Simulation summary

Formula, Symmetry, Case, Method, Result
orthorhombic CaRu₂B₂, Fddd, "(111) facet, slab: large", RPBE, RPBE adsorption energy of H -0.73 eV; RPBE adsorption energy of N -0.64 eV; ΔE_H* − ΔE_N* (RPBE) -0.09 eV
testibiopalladite (PdSbTe), -, -, r2SCAN, D_calc 8.18 g/cm3; decomposition energy (negative if stable) -34 meV per atom; atomisation energy per atom 3.35 eV/atom; D(EF) 0.44 per eV per atom
rhombohedral CuTiSe₂, R3m, "(101̄4) facet, slab: large", r2SCAN, H adsorption energy (r2SCAN) 0.33 eV; DFT-r2SCAN CO adsorption energy -0.95 eV; atomic hydrogen adsorption energy minus CO adsorption energy from the r²SCAN meta-GGA 1.29 eV
cubic Y₂Ni₂O₇, Fd3̄m, -, B3LYP, calculated direct gap Eg^dir 2.14 eV; D_calc 5.63 g/cm3; decomposition energy (negative if stable) 82 meV per atom
HfZr2Sn2N2, R-3m, -, r2SCAN, calculated band-gap energy 0.0 eV
PbY8Ta3O21, C2, (20-1) surface, r2SCAN, E_surf 1.2 J m-2
tetragonal Zr₂Ti₃Si₄, P4₁2₁2, -, r2SCAN, net spin moment 0.0 μB/atom
orthorhombic BaSc₂Te₄, Pnma, -, HSE06, calculated band-gap energy 1.1 eV